At the MEAM (force field) level, the PtFe (10-10) surface in R-3m, no. 166 (3.9 Å film) shows a surface energy per unit area of 2.43 J/m^2.
At the GGA-PBEsol level, Fe2CoNi in Pmmm, no. 47 shows a magnetic moment of 1.86 μ_B/atom.
At the HSE06@PBE level, an isolated sheet of NaNbCl6 in P21/c, no. 14 (2 layers) shows a computed band gap of 3.91 eV.
According to HSE06@PBE, the AlGaN2 (11-20) surface in P3m1, no. 156 (6.3 Å film) has an ionisation energy of 6.73 eV.
At the PBE+D3(BJ) level, Ga8Te2Se5S in P3m1 shows an a of 3.836 Å and a c lattice constant of 32.09 Å.
At the r²SCAN level, a neutral vanadium-on-tantalum antisite (site 1 of 2) in Ta2NbVN4 in Cm, no. 8 (24-atom cell, from the pure elements) (remark: doubtful: it includes the strain energy of another functional's geometry) shows a formation energy of 0.31 eV.
At the PBE+U level, KLaTi2O6 in Fm-3m, no. 225 shows a Voigt–Reuss–Hill shear modulus of 105.7 GPa, a VRH Young's modulus of 264.0 GPa, a C11 of 318.9 GPa, a C12 of 104.0 GPa, a C44 of 104.5 GPa and a ν (Hill average) of 0.249.
According to PW91, the In2PSb (11-20) surface in R3m, no. 160 (8.8 Å film) has an ionisation energy of 4.75 eV.
At the GGA-PBE level, the (001) surface of Ga in Cmce (4.6 Å film) shows a vacuum work function of 4.26 eV. When Ga (α-Ga, Cmce) is measured, the work function is 4.35 eV.
According to LDA, ZrTiSi4 in Amm2 has an electronic density of states near the Fermi level (within about 0.4 eV) of 0.284 states/eV per atom.
At the revPBE level, the Co3NiSi2 (010) surface in P21/m, no. 11 (3.7 Å film) (remark: doubtful: it includes the strain energy of another functional's geometry) shows a surface energy per unit area of 2.12 J/m^2.
According to HSE06@PBE, Na6ZnSe2S2 in Cmc21, no. 36 has a computed band gap of 2.83 eV.